An O atom (bonded to 2 In and 1 Zn; 3.51 Å from the defect) at an O vacancy (charge 0; the missing O was bonded to 4 Zn; nearest metals Zn at 1.5 Å, Zn at 1.6 Å, Zn at 1.7 Å, Zn at 2.9 Å and Zn at 3.2 Å) in In-Ga-Zn oxide (amorphous, 5:1:6 metal atomic ratio) was studied in HSE06 on r2SCAN geometries (remark: such values missed their lab check; a learned potential made the glass; the sign means little, as η is near 1), where its ¹⁷O quadrupolar coupling constant C_Q equals 5.04 MHz.
An O atom (bonded to 1 In and 2 Ga; 3.02 Å from the defect) at interstitial H (charge +1; as a hydroxyl; nearest metals Ga at 2.5 Å, Ga at 2.7 Å, Ga at 2.7 Å, In at 2.7 Å and Ga at 3.3 Å) in amorphous In-Ga oxide (In:Ga = 1:2) was studied in LAK on r2SCAN geometries (remark: such values missed their lab check; a learned potential made the glass), where its ¹⁷O quadrupolar coupling constant C_Q equals 3.49 MHz.
Within r²SCAN, a Si vacancy with added 4 H near the interface of SiO2 on 4H-SiC(11-20) (2.3 Å into the 4H-SiC from interface 1) (remark: one site in one model; shallow levels aren't counted) is found to have a charge state stable throughout the bandgap of 4H-SiC of 0.00 e.
Substitutional Mo on the Ga site (Mo_Ga) in ZB gallium arsenide (global-minimum configuration found for each charge state) was studied in r²SCAN (remark: the spin is unsure), where its minimum principal component of the elastic dipole tensor for q = 0 (positive = expansive) equals 1.0 eV, its middle principal value of the elastic dipole tensor Pij at q = 0 (positive = expands the crystal) equals 1.0 eV and its highest principal component of the elastic dipole tensor, P_max (charge state 0, positive for expansion of the host) equals 2.2 eV.
Within PBEsol on HSE06 geometries, the Cl–Y complex (Cl_O–Y_Zr) in m-zirconium dioxide (charge +1, spin 1/2, on the O site with 3 Zr at a mean 2.09 Å, about C1 symmetry, nucleus: Zr with 6 O at 2.02 to 2.30 Å and 1 Cl at 2.47 Å, 2.3 Å from the atom with the most spin) (remark: this charge is never the stable one) is found to have a ⁹¹Zr quadrupole coupling constant CQ of 49.1 MHz and a ∫(ρ↑ − ρ↓) dV over the atom's Voronoi cell of -0.006 electrons.
An ordered monolayer of the alcohol C18H38O (R-OH → RO* + ½ H2, R = octadecyl) on (0001) face of bare cobalt was studied in rev-vdW-DF2 (remark: this kind of calculation missed its lab check), where its surface coverage that minimizes the energy per molecule (out of 3.81, 4.76 and 5.44) equals 3.81 molecules/nm².
An O atom (bonded to 3 In; 3.10 Å from the defect) at an O vacancy with one H 2.8 Å away (charge -1; as H on metal; the missing O was bonded to 4 In; the metals nearest to the vacant site are In at 1.7 Å, In at 2.0 Å, In at 2.2 Å, In at 2.4 Å and Ga at 3.4 Å) in In-Ga-Zn oxide (amorphous, 3:2:1 metal atomic ratio) was studied in HSE06 on r2SCAN geometries (remark: such values missed their lab check; a learned potential made the glass; it may ionize in a larger cell; metals trap two of the electrons, and in HSE06 such forms are almost never as stable as charge +1; the sign means little, as η is near 1), where its ¹⁷O quadrupolar coupling constant C_Q equals 5.51 MHz.
A surface Ga atom (bonded to 5 O; 1.7 Å below the adsorbate-free surface's top heavy atom) beside reacted AlCl3 (split into AlCl2 (on Ga and O) and Cl (on Ga)) on clean β-Ga2O3(010) surface (surface coverage 0.73 nm⁻²) was studied in PBEsol ΔSCF on r2SCAN+rVV10 geometries (remark: its lab check passed, but had no case like this; the surface is metastable, as it has a lower form; its calibration, in a metal, may not carry over; other products may be lower), where its binding energy Eb of the gallium 2p3/2 level with respect to the vacuum level of the surface without adsorbates (calibrated to one measured line) equals 1123.42 eV.
Within PBEsol ΔSCF on r2SCAN geometries, the In–Cu complex (In_Hf–Cu_i) in monoclinic hafnia (charge +2, atom: In with 7 O at 2.11 to 2.34 Å and 1 Cu at 2.56 Å, part of the defect) (remark: such values missed their lab check, which had only other elements) is found to have an In 3d XPS chemical shift vs. In on the Hf site (q = -1) of 0.85 eV.
Within r2SCAN+rVV10, the clean RuAl(110) surface with an adsorbed Zn_3 cluster (lowest-lying isomer found, unreacted with the support) (remark: this method missed its lab check; the program warned about an electronic state; the slab's magnetism may be an artefact) is found to have a cluster binding energy per atom vs. separated adatoms on the surface (positive = bound) of 0.20 eV, an energy cost of splitting off one atom as an isolated adatom of 0.32 eV, an excess energy per atom relative to the bulk metal of -0.50 eV and an Eb/n relative to isolated gas-phase atoms (positive = bound) of 2.19 eV.
S_C substitutional defect at a 90° Shockley partial with C core in silicon carbide (space group F-43m) (Burgers vector 1/6⟨112⟩, line along ⟨110⟩, glide plane (111), core structure: glide set, with the double-period reconstruction, one defect per 12.3 Å of line) was studied in dielectric-dependent r2SCAN hybrid on r2SCAN geometries (remark: the same calculation in r2SCAN missed its lab check in Si), where its Eb to the dislocation (q = +2, Eb > 0 attractive) equals 0.92 eV.
The etch step Br2(g) → Br (held as an anion, near the surface but with no covalent bond to it) + Br (on a further Si and its neighbour Si), with the surface's Si-Si parted (the first reaction of Br2 near the Si-Si chain bond of (*Si)(*SiH)2SiBr) on H/Si(110) at a coverage of one H on every top-layer Si atom (periodic slab with a lateral area of 1.25 nm²) was studied in HSE06-D3(BJ)//r2SCAN+rVV10 (remark: r2SCAN+rVV10 missed its lab check on barriers; a lower path may exist; another bond may react more easily), where its Ea (from the adsorbed state) equals 0.90 eV, its barrier height relative to the separated reactants equals 0.53 eV, its reverse barrier equals 0.37 eV and its largest energy rise from any state to a later one on the reaction profile (overall barrier) equals 0.90 eV.
Within r2SCAN+rVV10, layered hexagonal (held flat) AlN with Zn on 16.7% of the cation sites and Zr on 16.7% of the cation sites (clamped to the wurtzite phase's (0001) plane at +1% biaxial strain, one quasi-random Al32Zn8Zr8N48 cell) is found to have an effective coordination of Al atoms of 3.6, a mean interatomic distance from Al to its bonded neighbors of 1.863 Å, an effective coordination of Zn atoms of 3.5, a mean interatomic distance from Zn to its bonded neighbors of 1.969 Å, an effective coordination of Zr atoms of 4.2 and a mean interatomic distance from Zr to its bonded neighbors of 2.055 Å.
Within RPBE, Mg at the coincidence boundary between Mo (110) and Ti (0001) (solute coverage 1 atom per 1.05 nm², 15:14 coincidence cell, 0.4° rotation, Ti strained 1.4% and -0.6%) (remark: the same calculation in r2SCAN missed its lab check; an idealized interface, with no sites tried inside the Ti; the partner has distorted; a lower, rearranged form isn't counted; the host has moments that may be an artifact) is found to have a Rice-Wang change in work of separation per solute atom, solute on the Mo fracture surface (negative if embrittling) of -1.22 eV.
substitutional Zn replacing the dangling-bond Al of the N3 back-bonded site near a Si3N4–polar Al0.25Ga0.75N interface (in the Al0.25Ga0.75N layer, 0.7 Å from its metal-polar (0001) boundary with Si3N4 (interface 1)) was studied in r²SCAN (remark: one site in one model; not checked against measurements), where its passivation reaction energy (negative if exothermic) exchanging atoms with hcp Zn and fcc Al (Fermi level at mid-gap of Al0.25Ga0.75N) equals 1.84 eV.
Within r2SCAN with a full core hole, an O atom (neighbours Ga at 1.89 Å (which has 4 O), Ga at 1.94 Å (4 O), In at 2.39 Å (6 O); 3.24 Å from the defect) at an O vacancy (charge 0; the missing O was bonded to 1 In and 2 Ga; nearest metals In at 1.7 Å, Ga at 1.8 Å, Ga at 2.5 Å, Ga at 3.3 Å and In at 3.4 Å) in amorphous In-Ga oxide (In:Ga = 2:1) (remark: such values missed their lab check; a learned potential made the glass; includes a lasting rearrangement of the glass) is found to have a change in oxygen K-edge X-ray absorption onset energy from that of the same atom without the defect of 0.38 eV and an O K-edge NEXAFS centroid shift referenced to the same atom without the defect of -0.29 eV.
Within r²SCAN, beryllium (space group P63/mmc) (tensile loading in the [2-1-10] direction, uniaxial stress state) is found to have a stored elastic energy at 13.8% elongation of 96.0 meV per atom and a stored elastic energy at 14.4% elongation of 102.3 meV per atom.
An O atom (bonded to 4 Zn at 1.93 to 2.09 Å) in non-crystalline Ga-Zn oxide of metal composition Ga:Zn = 1:5 (sample 7, generated by quenching, no defect introduced) was studied in r2SCAN with semicore states (remark: such values missed their lab check; a learned potential made the glass), where its ¹⁷O quadrupolar coupling constant C_Q equals 2.41 MHz.
Within r2SCAN+rVV10 on rescaled rev-vdW-DF2 geometries, one Nb atom filling a single Co vacancy 0.1 Å beneath the Co/Si-terminated (100) facet of CoSi (remark: the same calculation in rev-vdW-DF2 missed its lab check on pure metals; the slab may have a lower magnetic state) is found to have an energy change on moving the impurity to this site from an equivalent site 4.3 Å below the surface of -1.93 eV.
Within r²SCAN, an isolated [10-10] nanowire with a diameter of 0.48 nm, made of Cu2Al3 (space group P-3m1) (Al5Cu4 per period, 9 atoms in total) (remark: not checked against measurements; partly reconstructed from the ideal cut) is found to have a per-atom excess energy E_exc vs. bulk (0 K, extra atoms vs. Cu metal) of 1.143 eV per atom and an E_excess/A_nominal at 0 K (surplus atoms vs. metallic Cu) of 1.53 J/m^2.
Co on Sb's site in BiSbTe3 (space group P2/m) (an ordered alloy) was studied in r2SCAN+rVV10, where its cobalt Bader net charge at a total defect charge of -2 equals 0.42 e.
The band of the skeletal bend at W bonded to five F and O (mixed with the Ru-F stretch of F bonded to Ru and W; one mode per cell) at the reacting site after the step WF6 → WF5* + F* on Ru(0001) + 1/4 ML O (hcp hollows, 2×2) (lateral cell size 1.0 nm²) was studied in r2SCAN+rVV10 (remark: the product may have lower forms), where its contrib. of named motion to band equals 49 %.
the gas-phase dissociation Mn(CF3)(CO)4 → Mn(CO)4 + CF3 was studied in ωB97M-V//ωB97X-D3(BJ) (remark: not checked against measurements; a ground state's spin is unsure), where its bond cleavage energy at 0 K equals 3.00 eV.
The etch step (*N)Si(OH)3 + H2O(g) → *NH + Si(OH)4(g) (H2O breaking the last Si-N back bond, with a neighbouring group of the surface as the proton's relay; once the site has reacted with 2 H2O) on OH/NH-terminated β-Si3N4(0001) (6.0 OH/nm², 6.0 NH/nm²) (periodic slab with a lateral area of 1.50 nm²) was studied in r2SCAN+rVV10 (remark: not checked against measurements; the reference surface relaxed to a lower form; the surface is metastable, as it has a lower form), where its E_ads of the reactant (negative if bound) equals -0.68 eV, its ΔE (separated reactants → separated products) equals 0.27 eV, its ΔEr for the most favorable site identified (isolated reactants → isolated products) equals -0.04 eV and its reaction energy before product desorption (relative to isolated reactants) equals -0.78 eV.
The band of the C-C stretch of CH bonded to two C and Mg (the lower in wavenumber of 2 such; one mode per cell) at the reacting site after the step O-SiMe3* + MgCp2 → O-Mg(C5H5)* + Si(C5H5)Me3 (earlier: SiMe3(NMe2) binds at O-H and loses NMe2 as HNMe2) on hydroxylated (101) face of α-cristobalite SiO2 with 4.9 OH nm⁻² present as single silanols (lateral cell size 1.6 nm²) was studied in rev-vdW-DF2 (remark: not checked against measurements; the product may have lower forms), where its IIR per cell (E ⊥ surface) equals 0.2 km/mol.
Within HSE06 on r2SCAN geometries, a Ga atom (bonded to 5 O; 2.36 Å from the defect) at an O vacancy holding one H (charge +1; as H on metal; the missing O was bonded to 3 Ga; nearest metals Ga at 1.9 Å, Ga at 2.1 Å, Ga at 2.4 Å, Ga at 3.4 Å and Ga at 3.6 Å) in non-crystalline In-Ga oxide of metal composition In:Ga = 1:5 (remark: such values missed their lab check; a learned potential made the glass; includes a lasting rearrangement of the glass) is found to have a gallium-71 quadrupolar coupling C_Q of 33.5 MHz.
A random distribution of Zn on the W sublattice of tungsten (space group Im-3m) (concentration of 3.0 per 100 host sites) was studied in GGA-PBEsol, where its atomic RMSD from ideal lattice sites equals 0.02 Å and its maximum principal strain of any cell against the equal-volume ideal crystal, uncertainty up to 2 percentage points equals 0.1 %.
the gas-phase dissociative ionization e⁻ + ReOF4 → ReF4⁺ + O + 2 e⁻ was studied in CCSD(T)//ωB97X-D3(BJ) (remark: not checked against measurements; some of this molecule's thresholds have a large triples correction), where its 0 K thermochemical threshold energy equals 16.19 eV.
(2×1) Ge(100) with H on every dimer atom, one each, after 4.7 nm⁻² of the H is displaced by Cl (lateral cell area of 1.28 nm²) was studied in r2SCAN+rVV10, where its number of severed backbonds in the slab cell equals 0.
gaseous CuBr (name: copper monobromide) was studied in r2SCAN-D4//ωB97X-D3(BJ), where its adiabatic electron affinity EA_ad equals 1.58 eV.
gaseous SeMe(NHtBu) (name: (tert-butylamido)(methyl)selenium) was studied in B2GP-PLYP-D3(BJ)//ωB97X-D3(BJ) (remark: not checked against measurements; the ion is at best metastable), where its adiabatic IP equals 7.24 eV, its adiabatic electron affinity (AEA) with the anion as a loose complex of fragments equals -0.10 eV and its vertical photodetachment energy of the anion (loosely associated fragments) equals 2.20 eV.
The Al–Li complex (Al_Zn–Li_Zn) in wurtzite zinc oxide (space group P63mc) (charge 0, Cs symmetry, atom: the defect's Li, with 4 O as neighbours) was studied in r²SCAN, where its Einstein frequency along the stiffest axis (all other atoms fixed) equals 462 cm^-1, its single-atom vibrational frequency along the axis of intermediate stiffness with all other atoms frozen equals 452 cm^-1 and its Einstein wavenumber along the softest principal axis (all other atoms fixed) equals 376 cm^-1.